Relaxed structures from a DFT study of these cases:
- an O vacancy with 2 N in place of 2 O beside it near the interface of amorphous SiO2 on amorphous InGaZnO4
- an O vacancy near the interface of amorphous SiO2 on amorphous InGaZnO4

They can include metastable forms and reference structures, such as a clean host or a free molecule. Learned potentials proposed many of the starting structures, and made any amorphous part.

A periodic cell (Ga20In20N2O147Si35Zn20, charge +1, net moment 1 μB), relaxed in r2SCAN:
244
Lattice="11 0 0 0 11 0 0 0 26.3236" pbc="T T T"
O 6.866 4.576 0.033
Si 9.305 10.109 0.092
O 4.732 10.325 0.065
O 7.611 10.002 0.159
O 9.755 0.582 0.414
O 6.699 1.923 0.412
O 1.538 7.515 0.519
Zn 8.828 2.172 0.592
O 4.614 3.799 0.57
Zn 0.458 5.816 0.555
Ga 6.264 0.185 0.726
O 2.144 2.547 0.71
O 2.084 10.46 0.822
In 5.388 5.838 0.946
O 9.56 6.062 0.988
O 6.641 7.499 1.15
O 9.987 9.075 1.171
In 8.634 7.593 1.903
Ga 0.907 8.763 1.897
Zn 2.997 3.91 1.974
O 9.038 3.303 2.13
In 1.908 1.053 2.188
O 1.076 4.786 2.175
O 6.047 10.812 2.49
O 4.291 5.45 2.696
Zn 4.616 9.412 2.7
Ga 10.681 3.674 2.818
O 2.702 8.493 2.833
O 5.976 2.89 3.148
O 10.945 7.534 3.091
O 0.711 10.271 3.167
O 0.435 2.068 3.276
O 3.515 10.964 3.34
O 3.136 2.544 3.421
Zn 7.844 2.585 3.43
O 8.134 8.561 3.665
Ga 5.552 4.553 3.796
Zn 3.659 7.033 3.757
Zn 7.451 10.337 3.807
O 7.005 5.685 3.918
Zn 0.813 5.963 3.865
In 5.046 1.244 4.024
O 8.538 0.918 4.146
Ga 2.25 9.88 4.145
O 5.12 8.272 4.273
O 10.327 4.627 4.429
In 10.617 0.657 4.59
In 9.944 8.248 4.785
Zn 6.832 7.455 4.868
O 2.396 6.205 4.963
Ga 2.528 2.214 5.15
O 6.245 10.929 5.275
O 1.686 0.571 5.413
In 8.38 4.978 5.387
O 7.299 3.189 5.544
O 4.766 4.6 5.451
O 2.608 9.08 5.718
O 10.057 10.016 5.765
O 4.201 1.84 5.924
O 8.617 6.984 5.88
Zn 5.083 9.39 5.955
O 1.8 3.624 6.095
O 0.209 7.186 6.133
O 10.129 1.924 6.226
Zn 10.863 3.723 6.183
In 7.939 1.24 6.277
Ga 3.125 4.958 6.27
Ga 1.958 7.555 6.499
Ga 5.617 3.526 6.759
O 6.209 7.979 6.929
O 9.512 4.801 7.272
In 2.05 10.548 7.284
O 3.175 6.457 7.406
O 6.162 1.861 7.547
Ga 9.977 6.701 7.458
O 4.258 10.154 7.561
Ga 4.556 0.976 7.721
O 6.591 4.909 7.667
Zn 9.889 9.973 7.687
O 3.928 3.951 7.803
O 7.879 10.666 7.837
Ga 7.443 8.806 8.014
Zn 5.351 6.51 8.057
Zn 10.518 1.766 8.218
O 1.68 8.665 8.222
O 8.619 2.182 8.344
O 9.2 8.214 8.282
O 0.307 0.013 8.434
O 2.807 1.289 8.352
Ga 2.545 3.081 8.633
Ga 7.97 3.952 8.563
O 0.378 6.234 8.725
O 0.701 3.283 8.832
Ga 7.095 1.126 9.182
In 2.312 6.982 9.384
O 4.452 7.529 9.519
O 5.179 0.615 9.644
Ga 10.791 4.739 9.555
In 4.78 9.552 9.74
O 6.837 3.035 9.847
O 6.84 8.852 9.759
O 8.949 4.892 9.861
Zn 0.929 9.627 9.919
O 3.315 3.094 10.411
Zn 5.204 3.832 10.549
O 7.733 0.41 10.823
O 6.132 5.649 10.754
O 3.225 5.733 10.774
O 2.849 10.166 10.768
O 10.358 10.182 10.928
In 8.414 9.373 11.011
In 3.234 1.139 11.063
O 1.376 8.022 11.084
Ga 7.905 5.687 11.221
O 0.408 4.937 11.315
O 9.79 2.306 11.444
Ga 4.726 6.693 11.369
Zn 2.259 4.303 11.566
O 8.857 7.231 11.623
In 7.729 2.345 11.678
Ga 10.663 0.756 11.851
O 4.741 8.616 11.959
O 1.321 1.554 12.105
O 5.662 2.538 12.081
Zn 10.104 3.929 12.398
In 0.234 6.864 12.354
O 8.037 4.321 12.512
In 2.657 8.89 12.657
O 3.671 1.345 13.212
O 4.606 6.028 13.173
O 7.466 9.254 13.158
Ga 5.622 9.518 13.328
O 6.011 0.341 13.494
Si 5.218 1.797 13.453
O 2.518 4.29 13.496
O 2.139 6.93 13.498
O 9.979 10.999 13.477
Zn 8.546 7.612 13.591
O 10.324 8.323 13.624
O 10.226 5.572 13.665
Zn 7.982 0.041 13.848
O 1.368 9.991 13.825
Si 3.199 5.743 13.929
O 8.298 1.937 14.025
In 1.94 2.267 14.016
Si 10.829 9.761 14.17
O 10.862 3.143 14.354
In 7.058 4.143 14.514
N 7.329 6.497 14.465
O 4.184 9.255 14.497
O 5.534 2.787 14.659
Si 10.311 4.722 15.013
Si 9.43 2.465 15.065
O 3.467 5.733 15.544
N 8.914 3.988 15.578
O 10.288 9.817 15.726
O 2.086 2.3 16.009
Si 6.68 6.49 15.991
Si 4.036 9.857 16.021
O 9.947 1.382 16.128
O 0.227 5.465 16.084
O 2.761 10.802 16.24
O 5.425 10.651 16.253
O 6.502 5.038 16.477
O 7.923 10.83 16.516
Si 9.553 10.9 16.669
O 6.261 7.758 16.819
Si 2.465 1.177 17.079
O 4.384 3.794 17.1
Si 3.57 5.162 17.054
O 3.933 8.715 17.167
Si 6.518 0.26 17.261
O 6.32 1.861 17.375
O 2.123 4.925 17.739
Si 0.605 5.455 17.656
Si 4.975 7.73 17.893
O 3.796 1.474 17.977
Si 4.976 2.587 17.966
O 4.358 6.26 17.971
O 1.271 0.968 18.141
O 0.55 6.982 18.214
O 9.983 10.705 18.196
O 10.572 4.532 18.486
O 6.406 10.642 18.752
Si 10.96 0.716 19.025
O 10.078 2.054 19.254
O 5.655 8.205 19.276
O 5.357 3.106 19.449
O 2.575 8.114 19.593
Si 1.117 7.392 19.672
Si 10.325 3.561 19.761
Si 5.791 9.713 19.923
O 4.255 10.021 20.349
O 0.365 0.058 20.428
O 3.11 4.039 20.433
O 0.125 8.426 20.424
O 1.288 6.034 20.521
O 0.647 3.515 20.677
Si 4.688 3.873 20.693
O 9.088 4.087 20.681
O 5.258 5.382 20.866
Si 3.287 8.833 20.877
Si 1.752 4.597 21.082
Si 0.575 9.727 21.305
O 6.659 9.832 21.262
O 4.046 7.676 21.724
O 2.122 9.525 21.746
O 4.928 3.033 22.047
Si 5.005 6.424 22.078
Si 8.797 3.966 22.273
O 6.464 6.988 22.424
O 7.511 3.034 22.528
O 1.9 4.774 22.673
O 10.749 9.858 22.658
O 8.873 8.054 22.843
Si 6.694 10.389 22.81
O 6.018 0.855 22.914
Si 6.078 2.455 23.021
O 10.138 3.429 22.992
O 8.517 5.419 22.99
O 8.274 10.618 23.122
Si 7.838 6.886 23.226
O 4.355 5.588 23.33
Si 9.391 9.494 23.408
O 6.025 9.369 23.843
Si 2.901 5.085 23.891
O 5.761 2.939 24.534
Si 10.546 3.449 24.567
O 2.347 6.365 24.733
O 0.716 2.363 24.808
O 2.948 3.71 24.759
O 7.565 6.924 24.833
O 9.693 9.445 24.984
O 2.97 0.94 25.125
O 2.814 9.11 25.079
O 10.885 4.939 25.161
O 9.105 3.184 25.309
Si 2.225 2.389 25.419
In 6.172 8.47 25.647
In 8.69 5.274 25.658
Si 2.74 7.6 25.712
Si 3.134 10.497 25.901
Si 5.927 3.248 26.113
O 4.293 7.307 26.192

A periodic cell (Ga20In20N2O147Si35Zn20, charge +2), relaxed in r2SCAN:
244
Lattice="11 0 0 0 11 0 0 0 26.3236" pbc="T T T"
Si 9.247 10.085 0.103
O 7.552 9.964 0.2
O 4.601 10.272 0.333
O 9.7 0.535 0.518
O 6.675 1.888 0.475
O 1.517 7.476 0.531
O 4.592 3.737 0.577
Zn 0.434 5.79 0.57
Zn 8.776 2.139 0.7
O 2.04 2.57 0.706
Ga 6.245 0.153 0.779
O 1.876 10.425 0.776
In 5.406 5.774 0.893
O 9.538 5.976 1.075
O 9.946 9.008 1.132
O 6.714 7.396 1.172
Zn 2.942 3.956 1.905
Ga 0.798 8.819 1.856
In 8.673 7.544 2.044
In 1.709 1.077 2.126
O 9.018 3.191 2.282
O 1.026 4.827 2.253
Zn 4.453 9.512 2.447
O 6.056 10.911 2.569
O 4.284 5.477 2.65
O 2.45 8.541 2.836
Ga 10.612 3.756 2.928
O 3.375 0.014 3.14
O 0.594 10.399 3.138
O 6.021 3.031 3.176
O 10.743 7.595 3.166
O 3.116 2.602 3.299
O 0.478 2.199 3.479
Zn 3.494 7.06 3.561
In 4.897 1.368 3.741
Zn 7.835 2.611 3.658
Ga 5.549 4.674 3.802
O 8.078 8.643 3.815
Zn 0.7 6.052 3.915
O 4.957 8.322 3.943
O 7.065 5.771 3.982
Ga 2.159 9.976 4.122
Zn 7.216 10.391 4.085
O 8.461 0.867 4.406
O 10.181 4.749 4.506
Zn 6.594 7.542 4.628
In 10.611 0.673 4.652
O 2.351 6.293 4.923
In 9.88 8.328 4.944
Ga 2.438 2.348 5
O 5.646 10.977 5.294
O 1.85 0.63 5.361
O 4.83 4.886 5.48
O 7.312 3.241 5.639
In 8.239 5.192 5.637
O 4.295 2.227 5.685
O 2.663 9.117 5.672
Zn 4.752 9.21 5.785
O 10.762 9.935 5.833
O 1.777 3.732 5.994
Zn 10.838 3.821 6.176
Ga 3.101 5.025 6.205
O 0.188 7.14 6.196
O 10.252 1.961 6.302
O 8.583 7.25 6.315
In 8.091 1.387 6.495
Ga 1.93 7.618 6.471
O 6.06 7.914 6.594
Ga 5.573 3.571 6.699
Ga 4.665 0.82 6.887
O 8.159 10.329 7.039
O 9.535 4.885 7.325
In 2.023 10.599 7.276
O 3.137 6.496 7.376
O 4.279 10.126 7.538
O 6.128 1.733 7.582
O 6.674 4.956 7.584
Ga 7.559 8.623 7.559
Zn 10.009 9.994 7.647
Zn 5.243 6.517 7.74
Ga 10.085 6.771 7.662
O 3.981 4.054 7.765
O 3.054 1.322 7.998
O 1.709 8.674 8.224
Zn 10.601 1.819 8.317
O 8.692 2.27 8.374
O 0.364 0.062 8.517
Ga 8.038 4.02 8.543
Ga 2.738 2.996 8.62
O 9.333 8.307 8.554
O 0.868 3.258 8.847
O 0.471 6.183 8.826
O 4.522 7.562 9.33
O 6.842 8.955 9.287
Ga 6.554 1.336 9.362
In 2.373 6.966 9.408
Ga 10.937 4.652 9.642
In 4.784 9.624 9.564
O 6.782 3.166 9.82
O 9.071 4.808 9.895
Zn 0.991 9.582 9.946
O 5.054 0.59 10.133
O 7.809 0.479 10.437
O 3.371 3.071 10.451
In 8.519 9.314 10.507
Zn 5.218 3.914 10.752
O 2.811 10.11 10.777
O 3.497 5.786 10.855
O 6.272 5.664 11.042
Ga 4.957 6.905 11.036
O 10.427 10.109 10.953
O 1.403 7.908 11.115
In 3.259 1.087 11.189
Ga 8.094 5.601 11.305
O 10 2.171 11.44
O 0.567 4.884 11.384
In 7.955 2.316 11.501
Zn 2.443 4.398 11.64
O 8.981 7.154 11.639
O 4.788 8.548 11.919
Ga 10.803 0.605 11.964
O 5.942 2.609 12.175
O 1.421 1.451 12.285
In 0.163 6.861 12.424
Zn 10.356 3.767 12.475
O 8.307 4.17 12.458
O 7.58 9.401 12.461
In 2.687 8.824 12.663
O 3.832 1.45 13.235
Ga 5.673 9.511 13.309
Zn 8.288 7.807 13.443
O 6.132 0.328 13.5
Si 5.393 1.81 13.487
O 2.213 6.867 13.536
O 10.012 10.9 13.545
O 2.812 4.297 13.556
Zn 8.064 10.99 13.625
O 10.356 5.437 13.721
O 10.178 8.201 13.751
O 1.303 9.79 13.835
O 8.42 1.887 14.013
In 2.094 2.294 14.113
O 4.74 6.273 14.063
Si 3.162 5.761 14.249
O 7.327 6.066 14.223
O 4.035 9.485 14.341
Si 10.785 9.614 14.261
O 10.939 3.057 14.45
In 7.282 3.966 14.369
N 6.671 8.44 14.499
O 5.665 2.791 14.724
Si 6.061 6.864 14.853
Si 9.511 2.348 15.131
Si 10.341 4.64 15.093
N 8.942 3.873 15.656
O 3.027 5.602 15.838
O 10.291 9.718 15.814
Si 4.008 9.816 15.953
O 2.151 2.236 16.089
O 9.999 1.275 16.201
O 0.242 5.316 16.2
O 5.396 10.603 16.258
O 2.734 10.693 16.387
O 5.978 6.817 16.467
O 7.926 10.796 16.553
Si 9.544 10.802 16.741
O 4.042 8.475 16.858
Si 2.457 1.1 17.175
O 4.464 3.817 17.177
Si 6.509 0.211 17.259
Si 3.406 5.026 17.297
O 6.297 1.816 17.375
Si 5.001 7.438 17.651
Si 0.515 5.284 17.791
O 3.782 1.447 18.049
Si 4.978 2.532 18.016
O 1.998 4.659 18.008
O 1.238 0.942 18.211
O 4.135 6.186 18.167
O 0.449 6.825 18.285
O 9.983 10.602 18.265
O 10.419 4.395 18.56
O 6.429 10.621 18.759
O 5.826 8.107 18.882
Si 10.942 0.62 19.101
O 10.024 1.922 19.368
O 5.351 3.008 19.511
O 2.475 7.998 19.541
Si 1.03 7.288 19.716
Si 5.817 9.513 19.759
Si 10.26 3.436 19.854
O 4.26 9.781 20.123
O 3.113 4.024 20.51
O 0.078 8.347 20.48
O 0.392 10.966 20.491
O 1.218 5.96 20.607
O 0.623 3.432 20.718
Si 4.683 3.777 20.753
O 9.024 3.959 20.768
Si 3.278 8.682 20.775
O 5.355 5.241 20.925
Si 1.718 4.525 21.131
O 6.567 9.567 21.191
Si 0.609 9.625 21.347
O 4.079 7.537 21.601
O 2.178 9.405 21.711
O 4.867 2.914 22.099
Si 5.031 6.324 22.078
Si 8.738 3.849 22.353
O 6.461 6.922 22.487
O 7.455 2.925 22.629
O 1.852 4.695 22.727
O 10.818 9.746 22.729
Si 6.676 10.229 22.699
O 5.998 0.699 22.776
O 8.919 7.937 22.869
O 8.272 10.482 22.919
Si 6.022 2.285 23.027
O 10.085 3.32 23.063
O 8.481 5.31 23.061
O 4.334 5.524 23.33
Si 7.854 6.8 23.253
Si 9.392 9.418 23.369
Si 2.886 5.03 23.905
O 6.059 9.315 23.872
O 5.67 2.674 24.566
Si 10.531 3.375 24.621
O 0.712 2.287 24.798
O 2.949 3.66 24.784
O 2.364 6.313 24.765
O 7.606 6.875 24.867
O 9.583 9.484 24.966
O 2.823 9.07 25.118
O 2.981 0.903 25.208
O 10.881 4.877 25.195
Si 2.207 2.353 25.423
O 9.121 3.122 25.421
In 8.694 5.221 25.71
Si 2.737 7.553 25.741
In 6.251 8.38 25.656
Si 3.049 10.45 25.968
Si 5.879 3.156 26.091
O 6.808 4.507 26.22
O 4.302 7.288 26.233

A periodic cell (Ga20In20N2O147Si35Zn20, charge +2), relaxed in r2SCAN:
244
Lattice="11 0 0 0 11 0 0 0 26.3236" pbc="T T T"
Si 9.283 10.128 0.107
O 7.588 10.003 0.211
O 6.686 1.923 0.44
O 4.612 10.319 0.375
O 9.727 0.585 0.503
O 1.562 7.509 0.539
O 4.611 3.792 0.594
Zn 0.479 5.83 0.579
Zn 8.792 2.179 0.707
O 2.072 2.598 0.74
Ga 6.271 0.192 0.785
O 1.891 10.457 0.795
In 5.444 5.816 0.936
O 9.59 6.025 1.099
O 9.989 9.066 1.147
O 6.777 7.421 1.192
Zn 2.972 4.003 1.932
Ga 0.842 8.882 1.851
In 8.732 7.597 2.064
In 1.736 1.122 2.159
O 9.063 3.247 2.274
O 1.067 4.874 2.263
Zn 4.469 9.574 2.447
O 6.09 10.969 2.578
O 4.32 5.525 2.682
O 2.479 8.601 2.844
Ga 10.653 3.805 2.94
O 3.4 0.077 3.168
O 6.05 3.072 3.172
O 10.779 7.653 3.174
O 0.622 10.465 3.151
O 3.161 2.681 3.356
O 0.524 2.264 3.517
Zn 7.869 2.668 3.638
Zn 3.522 7.12 3.566
In 4.936 1.416 3.771
Ga 5.577 4.704 3.827
O 8.113 8.685 3.829
Zn 0.721 6.11 3.927
O 4.993 8.38 3.928
O 7.09 5.804 4.013
Ga 2.176 10.028 4.141
Zn 7.265 10.441 4.08
O 8.507 0.93 4.374
O 10.236 4.784 4.53
Zn 6.614 7.583 4.621
In 10.648 0.739 4.683
O 2.384 6.318 4.912
In 9.92 8.391 4.954
Ga 2.494 2.405 5.052
O 5.713 0.038 5.312
O 1.882 0.697 5.392
O 4.846 4.889 5.503
O 7.327 3.296 5.63
O 4.335 2.265 5.737
In 8.274 5.236 5.661
O 2.712 9.158 5.664
Zn 4.79 9.261 5.771
O 10.86 9.976 5.819
O 1.877 3.745 6.174
Zn 10.894 3.874 6.215
Ga 3.147 5.126 6.205
O 0.232 7.166 6.17
O 10.243 2.027 6.328
O 8.627 7.312 6.334
In 8.094 1.442 6.455
Ga 1.958 7.686 6.499
O 6.089 7.958 6.587
Ga 5.614 3.607 6.715
Ga 4.72 0.854 6.931
O 8.263 10.373 6.926
O 9.564 4.931 7.328
In 2.06 10.64 7.292
O 3.196 6.562 7.374
Ga 7.621 8.694 7.486
O 4.316 10.155 7.529
O 6.159 1.8 7.608
O 6.692 5.008 7.607
Zn 10.09 10.052 7.624
Ga 10.149 6.805 7.656
O 4.101 4.088 7.926
Zn 5.317 6.658 7.88
O 3.103 1.34 8.036
O 1.707 8.725 8.192
Zn 10.538 1.869 8.332
O 8.585 2.308 8.407
O 0.393 0.146 8.527
Ga 2.654 3.03 8.527
O 9.461 8.373 8.531
Ga 8.025 4.108 8.615
O 0.526 6.222 8.815
O 0.803 3.308 8.854
O 6.968 9.084 9.184
Ga 6.826 1.508 9.348
In 2.405 7.051 9.421
O 4.514 7.563 9.463
In 4.869 9.564 9.511
Ga 10.926 4.737 9.679
O 6.7 3.306 9.924
Zn 4.987 4.304 9.916
O 9.069 4.938 9.886
Zn 1.071 9.73 10.015
O 5.354 0.485 10.162
O 3.36 3.037 10.322
In 8.722 9.153 10.452
O 7.946 0.732 10.611
O 3.481 5.607 10.625
O 2.932 10.161 10.648
O 6.31 5.908 10.725
In 3.408 1.107 11.005
O 10.477 10.33 11.006
O 1.508 8.046 11.131
Ga 8.044 5.793 11.269
O 0.557 5.001 11.406
Ga 4.825 6.749 11.39
Zn 2.387 4.259 11.546
O 9.186 7.237 11.537
O 9.853 2.481 11.557
Zn 6.618 10.894 11.709
Ga 10.786 0.955 11.76
In 7.78 2.636 11.809
O 1.46 1.71 12.024
O 4.76 8.519 12.058
O 7.452 9.223 12.117
O 5.907 2.007 12.344
In 0.233 6.994 12.404
Zn 10.199 4.128 12.524
O 8.213 4.505 12.547
In 2.77 8.955 12.754
O 3.738 0.917 13.128
O 4.451 6.066 13.163
Zn 8.568 8.125 13.344
O 10.346 8.77 13.434
O 2.54 4.21 13.505
Si 5.278 1.213 13.61
O 2.072 6.921 13.557
Ga 5.802 8.872 13.632
O 6.037 10.764 13.596
O 10.314 0.641 13.754
O 10.231 5.782 13.794
O 1.47 10.207 13.813
In 2.227 2.111 13.941
Si 3.101 5.71 13.992
O 8.069 2.05 14.166
Si 10.935 10.052 14.211
N 7.093 7.688 14.417
O 10.278 3.334 14.55
O 4.118 9.069 14.581
Si 9.572 1.848 14.689
O 5.96 5.205 14.685
O 5.217 2.13 14.909
Si 9.862 4.92 15.091
In 6.78 3.386 15.217
Si 6.954 6.289 15.392
N 8.224 5.069 15.648
O 3.32 5.687 15.601
O 10.35 9.946 15.722
O 1.953 1.934 15.882
Si 4.089 9.623 16.115
O 9.716 1.397 16.224
O 10.919 5.253 16.235
O 5.389 10.575 16.306
O 2.765 10.464 16.497
O 7.902 10.654 16.712
O 6.471 6.836 16.85
Si 9.499 10.858 16.76
O 4.558 3.785 16.99
Si 2.428 0.958 17.068
Si 3.54 5.071 17.076
O 4.294 8.398 17.129
Si 6.489 0.153 17.317
O 6.338 1.813 17.357
O 2.077 4.701 17.679
Si 0.536 5.228 17.714
Si 5.273 7.335 17.837
O 3.751 1.457 17.877
Si 4.944 2.519 17.932
O 4.313 6.061 18.105
O 1.258 0.936 18.168
O 10.033 10.591 18.241
O 0.475 6.755 18.263
O 10.6 4.271 18.603
O 6.305 10.628 18.829
Si 0.004 0.574 19.096
O 5.931 8.019 19.166
O 10.079 1.851 19.444
O 5.274 3.019 19.423
O 2.483 7.874 19.58
Si 1.011 7.211 19.713
Si 10.358 3.363 19.911
Si 5.801 9.5 19.878
O 4.229 9.708 20.205
O 0.513 10.883 20.44
O 3.122 4.087 20.489
O 0.063 8.29 20.46
O 1.123 5.88 20.611
Si 4.684 3.781 20.713
O 0.692 3.332 20.821
O 9.101 3.938 20.766
Si 3.262 8.577 20.817
O 5.415 5.211 20.931
Si 1.728 4.503 21.172
Si 0.613 9.555 21.335
O 6.562 9.661 21.287
O 4.066 7.447 21.651
O 2.151 9.268 21.762
O 4.884 2.886 22.037
Si 5.075 6.279 22.099
Si 8.772 3.873 22.346
O 6.48 6.937 22.497
O 7.466 2.973 22.607
O 10.794 9.776 22.687
O 1.907 4.725 22.753
Si 6.677 10.289 22.797
O 6.004 0.754 22.91
O 8.913 7.986 22.874
Si 6.033 2.351 23.037
O 8.527 5.348 23.016
O 8.273 10.538 23.014
O 10.102 3.341 23.087
Si 7.881 6.819 23.25
O 4.41 5.468 23.361
Si 9.399 9.455 23.389
Si 2.942 5.04 23.935
O 6.053 9.342 23.936
O 5.68 2.821 24.552
Si 10.549 3.413 24.643
O 0.721 2.318 24.84
O 2.965 3.676 24.816
O 2.441 6.341 24.778
O 7.641 6.88 24.867
O 9.637 9.5 24.982
O 2.862 9.102 25.138
O 2.995 0.931 25.23
O 10.91 4.915 25.209
O 9.133 3.174 25.436
Si 2.219 2.376 25.456
In 6.306 8.39 25.689
In 8.726 5.262 25.752
Si 2.789 7.585 25.758
Si 3.07 10.481 25.992
Si 5.896 3.217 26.101
O 6.846 4.548 26.283
O 4.349 7.331 26.269

A periodic cell (Ga20In20N2O147Si35Zn20, charge +2), relaxed in r2SCAN:
244
Lattice="11 0 0 0 11 0 0 0 26.3236" pbc="T T T"
O 6.888 4.54 0.052
Si 9.314 10.094 0.108
O 7.62 9.973 0.16
O 4.671 10.263 0.227
O 6.696 1.895 0.399
O 9.743 0.556 0.515
O 1.555 7.464 0.527
Zn 8.81 2.153 0.63
O 4.626 3.78 0.584
Zn 0.478 5.779 0.562
Ga 6.27 0.157 0.706
O 2.14 2.506 0.721
O 1.991 10.396 0.803
In 5.425 5.808 0.958
O 9.579 5.993 1.036
O 6.685 7.466 1.188
O 10.002 9.036 1.162
Zn 3.013 3.89 1.948
In 8.683 7.559 1.936
Ga 0.915 8.77 1.851
In 1.85 1.026 2.171
O 9.047 3.248 2.198
O 1.089 4.76 2.201
Zn 4.581 9.442 2.542
O 6.078 10.848 2.485
O 4.311 5.45 2.7
O 2.683 8.492 2.805
Ga 10.689 3.671 2.859
O 10.954 7.519 3.087
O 0.706 10.282 3.147
O 6.022 2.918 3.166
O 0.461 2.081 3.345
O 3.494 10.967 3.252
O 3.161 2.562 3.409
Zn 7.867 2.547 3.51
Zn 3.669 7.051 3.707
O 8.194 8.585 3.699
Ga 5.569 4.574 3.8
Zn 7.397 10.316 3.834
In 5.015 1.26 3.928
O 7.031 5.705 3.937
Zn 0.843 5.96 3.861
Ga 2.254 9.878 4.111
O 8.558 0.852 4.241
O 5.13 8.316 4.153
O 10.349 4.615 4.486
In 10.661 0.636 4.63
Zn 6.822 7.484 4.81
In 10.009 8.233 4.805
O 2.433 6.217 4.949
Ga 2.556 2.26 5.134
O 6.143 10.933 5.226
O 1.775 0.595 5.359
In 8.408 5.032 5.404
O 4.782 4.65 5.464
O 7.335 3.213 5.562
O 2.685 9.062 5.675
O 10.619 9.895 5.8
O 4.275 1.954 5.869
O 8.641 7.048 5.934
Zn 4.985 9.376 5.861
O 0.248 7.084 6.146
O 1.849 3.631 6.174
In 7.952 1.273 6.318
O 10.154 1.904 6.288
Zn 10.883 3.718 6.254
Ga 3.146 4.991 6.268
Ga 1.979 7.563 6.489
Ga 5.63 3.523 6.706
O 6.177 7.962 6.786
In 1.977 10.526 7.21
O 9.482 4.826 7.308
O 3.2 6.46 7.411
O 8.122 10.5 7.419
O 6.149 1.832 7.521
Ga 10.031 6.702 7.512
O 4.276 10.146 7.508
Ga 4.508 0.968 7.581
Zn 10.001 9.899 7.635
O 6.561 4.939 7.65
Ga 7.491 8.785 7.788
O 3.988 3.938 7.918
Zn 5.332 6.619 8.012
O 2.758 1.287 8.12
O 1.676 8.664 8.196
Zn 10.425 1.723 8.293
O 9.221 8.191 8.348
O 8.535 2.246 8.366
O 0.313 0.019 8.48
Ga 7.976 4.053 8.544
Ga 2.472 3.015 8.578
O 0.631 3.265 8.795
O 0.409 6.207 8.772
Ga 6.84 1.411 9.246
In 2.334 6.989 9.405
O 4.423 7.596 9.498
O 6.847 9.016 9.508
O 5.073 0.684 9.589
Ga 10.812 4.719 9.616
In 4.789 9.595 9.719
O 6.657 3.234 9.848
Zn 4.928 4.229 9.869
O 8.968 4.805 9.942
Zn 1.056 9.697 9.981
O 3.235 3.027 10.335
O 7.788 0.608 10.602
O 3.431 5.593 10.609
O 6.222 5.865 10.619
In 8.501 9.546 10.634
O 2.909 10.222 10.801
O 10.445 10.283 10.918
O 1.455 8.03 11.097
In 3.476 1.173 11.168
Ga 7.923 5.726 11.238
O 0.486 4.945 11.341
Ga 4.788 6.73 11.39
O 9.757 2.347 11.539
Zn 2.339 4.278 11.546
In 7.67 2.512 11.627
O 9.013 7.173 11.583
Ga 10.745 0.833 11.893
O 4.789 8.588 11.995
O 1.388 1.636 12.13
O 5.695 2.02 12.102
In 0.225 6.887 12.366
Zn 10.188 3.937 12.454
O 7.652 9.526 12.541
O 7.897 4.393 12.59
In 2.745 8.924 12.749
O 4.601 5.974 13.132
O 3.699 1.082 13.332
Zn 8.49 7.888 13.336
Zn 8.042 0.103 13.528
O 10.044 0.072 13.507
O 2.55 4.244 13.473
O 2.152 6.893 13.46
Ga 5.797 9.187 13.492
Si 5.272 1.467 13.567
O 10.334 8.35 13.623
O 10.22 5.518 13.688
O 6.089 0.053 13.823
O 1.373 10.008 13.843
Si 3.205 5.708 13.919
O 8.286 1.939 14.05
In 2.022 2.219 14.043
Si 10.835 9.779 14.199
N 6.857 7.808 14.268
O 10.845 3.105 14.439
In 6.994 3.952 14.533
O 4.13 9.19 14.56
O 5.502 2.598 14.667
Si 9.429 2.401 15.121
Si 10.293 4.684 15.053
O 3.45 5.71 15.53
N 8.862 3.942 15.599
Si 6.502 6.992 15.625
O 6.401 5.459 15.74
O 10.258 9.807 15.732
O 2.132 2.295 16.017
O 0.201 5.409 16.13
Si 3.991 9.785 16.088
O 9.874 1.335 16.21
O 2.738 10.768 16.321
O 5.37 10.574 16.388
O 7.903 10.717 16.689
Si 9.518 10.831 16.741
O 4.557 3.81 17.033
Si 3.629 5.12 17.032
O 6.285 7.766 16.981
Si 2.478 1.177 17.109
O 3.882 8.621 17.218
Si 6.489 0.182 17.361
O 6.34 1.801 17.409
O 2.18 4.823 17.7
Si 0.661 5.367 17.686
O 3.795 1.524 18
Si 5.016 2.583 17.965
O 4.383 6.194 17.994
Si 4.962 7.683 17.97
O 1.266 1.038 18.154
O 0.611 6.89 18.248
O 10.056 10.633 18.233
O 10.643 4.424 18.51
O 6.332 10.634 18.876
Si 10.997 0.676 19.055
O 10.071 1.976 19.335
O 5.381 3.136 19.44
O 5.576 8.171 19.381
Si 1.112 7.327 19.722
O 2.579 8.03 19.684
Si 10.363 3.487 19.806
Si 5.728 9.677 20.022
O 0.484 0.002 20.421
O 3.133 4.071 20.433
O 0.107 8.379 20.434
O 4.199 9.982 20.479
O 1.228 5.973 20.59
O 0.686 3.431 20.724
Si 4.707 3.876 20.695
O 9.129 4.061 20.705
O 5.305 5.369 20.915
Si 3.262 8.759 20.978
Si 1.762 4.549 21.117
Si 0.568 9.675 21.319
O 6.614 9.771 21.355
O 4.035 7.615 21.83
O 2.074 9.403 21.852
O 4.927 3.007 22.036
Si 5.027 6.384 22.142
Si 8.808 3.933 22.288
O 7.511 3.013 22.534
O 6.471 6.979 22.509
O 10.682 9.898 22.621
O 1.934 4.707 22.707
O 5.989 0.844 22.95
O 8.887 8.037 22.888
Si 6.642 10.367 22.88
Si 6.072 2.443 23.02
O 10.136 3.381 23.023
O 8.538 5.387 23.016
O 8.216 10.587 23.211
Si 7.869 6.855 23.258
O 4.399 5.514 23.385
Si 9.376 9.497 23.428
Si 2.939 5.012 23.919
O 5.942 9.394 23.944
O 5.761 2.945 24.532
Si 10.557 3.393 24.589
O 0.723 2.301 24.824
O 2.972 3.632 24.782
O 2.383 6.284 24.775
O 7.616 6.893 24.875
O 9.741 9.477 24.996
O 2.835 9.047 25.098
O 2.982 0.875 25.164
O 10.899 4.886 25.185
Si 2.232 2.326 25.428
O 9.123 3.136 25.35
In 8.719 5.233 25.68
Si 2.766 7.537 25.729
In 6.215 8.405 25.67
Si 3.106 10.429 25.934
Si 5.931 3.228 26.109
O 4.322 7.271 26.226
